DFT results

crystal, space group, method, magnetic moment per atom [μB per atom]
Cu2Ni4Mg2B, I4/mmm, DFT-r2SCAN, 0.00
Heusler Zn2AuCu, -, DFT-PBE, 0.00
tetragonal SrTiO3, I4/mcm, rev-vdW-DF2, 0.00
PtCsGe3, I4mm, r2SCAN+rVV10, 0.00